Task: estimate the r²SCAN result for the Σ61 (954)[-111] symmetric tilt grain boundary in fcc Al.
Answer: shortest Al-Al distance 2.54 Å